First-principles data

* RhZr3N, film, in (110) orientation,, about 9 Å thick (on the ordered crystal's own axes): GGA-PBEsol work function 3.32 eV
* Au2GeSb (space group R-3m, #166), (11-20) face, 4.0 Å film: r2SCAN+SOC (remark: doubtful: it includes the strain energy of another functional's geometry) γ_surf 0.64 J/m²
* Pt3Fe2Mo (space group P4/mmm, #123), (110) face, 3.8 Å film: HSEsol work function 4.98 eV
* CoSr2B2O6 (space group C2/m, #12), lutetium substituting for strontium (LuSr), 1 in 6: HSE06 hybrid DFT (remark: not the ground state) calculated E_gap (HOMO-LUMO) 1.873 eV, total spin magnetic moment of the cell 8 μ_B, maximum spin magnetic moment on a single atom 2.688 μ_B
* Al4AgCu5Co4 (space group P-1, #2): r2SCAN meta-GGA mean separation ⟨d⟩ between copper and its 12 closest neighbors 2.606 Å
* YLa5P2S4 (space group P1, #1): N12 (remark: doubtful: it includes the strain energy of another functional's geometry) energy relative to the composition-weighted average of Y3PS2 and La3PS2 in their C2/m forms 9.151 meV/atom
* ordered Ba1.5Sr0.5CuSi2O7 (space group Cm, #8): AM05+U net magnetization 0.08 μB/atom
* Ir3Ba2O9 (space group I23, #197), ruthenium substituting for iridium (RuIr), 1 in 6: HSE06 hybrid DFT substitutional energy -0.66 eV
* ordered In0.75Ga0.25P0.25Sb0.75 (space group P1, #1), tin substituting for phosphorus (SnP), 1 in 4: GGA-PBEsol substitutional energy 0.89 eV
* Co7Rh3 (space group Amm2, #38), (110) face, 3.9 Å film: HSE06 hybrid DFT work function 4.22 eV
* CrTe2I (space group C2/m, #12), neutral chromium vacancy defect (VCr), 24-atom cell: rVV10 (remark: doubtful: the moment doesn't fit the electron count, so bands are partly filled on this k-mesh) calculated E_gap (HOMO-LUMO) 0.000 eV
* TlErSe2 (space group R-3m, #166), (11-20) face, 4.1 Å film: GGA-PBEsol γ_surf 0.49 J/m²
* NbRbFr2Te4 (space group I-42m, #121): GGA-PBEsol mean atomic volume 46.0 Å^3/atom
* PtHf2Se4Te2, two-dimensional crystal: r2SCAN meta-GGA (remark: doubtful) electron affinity (EA) 4.65 eV
* AlCu2CaS4 (space group I-42m, #121), neutral aluminum vacancy defect (VAl), 32-atom cell: vdW-DF3-opt2 density of states N(E) averaged over approximately EF ± 0.4 eV 0.478 states/eV per atom
* Ti3SiO8 (space group P2/m, #10), bismuth substituting for silicon (BiSi), 1 in 4: mBEEF total spin magnetic moment of the cell 1 μ_B, maximum spin magnetic moment on a single atom 0.233 μ_B